DFT results

ZrTaNb2 (Fm-3m, no. 225) | PBEsol (remark: without LO-TO splitting) | highest zone-center phonon 188 cm-1
CdSnZn2Te4 (C2/m), +3% biaxial strain in the (010) plane | HISS (remark: doubtful: this method may have relaxed the cell to another structure than the given one; without LO-TO splitting) | highest zone-center phonon 153 cm-1